Calculated properties

With WC, we obtain for La4ZnAg2Ga (No. 166) a calculated band-gap energy of 0.0 eV.

With HSEsol, we obtain for WRh3 (I4/mmm) an average DOS within approximately ±0.2 eV of the Fermi level of 0.426 states/eV per atom, a Voigt–Reuss–Hill shear modulus of 183.7 GPa, a Hill Young's modulus EH of 468.3 GPa, an energy difference ΔE with respect to the P63/mmc phase of 33.97 meV/atom, a Poisson's ratio from the Hill-averaged bulk and shear moduli of 0.275 and an aggregate compressional wave velocity VP of 6.273 km/s.

With AK13, we obtain for ordered AuAlSe0.5S1.5 (No. 5) an average electron effective mass of 0.42 m_0.

With DFT-r2SCAN, we obtain for HfTa2VO8 (No. 21) an average volume per atom of 13 Å³/atom.

With DFT-PBEsol, we obtain for Y3C2 (No. 166) (at p = 1.5 GPa) an average DOS within approximately ±0.2 eV of the Fermi level of 0.395 states/eV per atom.

Calculations on B2 IrAl (uniaxial strain ∥ [001]: -0.75%) with OFR2 (remark: doubtful) yield a ⟨vF⟩ of 4.046 10⁵ m/s.

Calculations on Mg3Sc2O6 (R3m) with DFT-HSE06 yield an elastic stiffness constant C13 of 81.22 GPa, an elastic stiffness constant C33 of 223.3 GPa, an elastic stiffness constant C44 of 63.00 GPa, a Poisson's ratio from the Hill-averaged bulk and shear moduli of 0.311, an aggregate compressional wave velocity VP of 8.423 km/s and a speed of sound (shear waves, polycrystal) of 4.415 km/s.

With DFT-HSE06, we obtain for SrBiFeSnO6 (No. 146) (remark: not the ground state) a calculated density of 7.312 g/cm3, an average distance from each atom to its closest neighbor of 2.099 angstrom, an a of 5.650 angstrom, a cell parameter along the c axis of 13.98 angstrom and a ⟨dNN⟩ (Sn site, 6-fold coordination) of 2.064 angstrom.

In the lab, unstrained PtCu3 (disordered fcc (A1), Fm-3m) shows a band gap of 0 eV (metallic, no gap). Calculations on PtCu3 (No. 25) (uniaxial strain ∥ [010]: -2%) with DFT-PBEsol yield a calculated band-gap energy of 0.0 eV.

With DFT-PBEsol, we obtain for In2B2NAs3 (No. 38) an average volume per atom of 18 Å³/atom.

With PET-MAD-S 1.6+D3(BJ) (machine-learned potential), we obtain for ordered Cs0.5K0.5TlSe2 (No. 79) a formation energy from the elements of -0.8 eV/atom.

With DFT-r2SCAN, we obtain for BaSrAg2O8 (P1) a calculated density of 5.208 g/cm3, an average distance from each atom to its closest neighbor of 1.848 angstrom, an a of 4.681 angstrom, a b-axis lattice constant of 6.016 angstrom, a cell parameter along the c axis of 6.594 angstrom and a ⟨dNN⟩ (Ag site, 4-fold coordination) of 2.023 angstrom.